DFT results

rev-vdW-DF2 run on H adatom on the Ru(0001) surface with an initial I areal density of 4.9 nm⁻², 1.02 nm² of surface per periodic cell finished: minimum adsorbate–surface H–Ru distance = 1.81 angstrom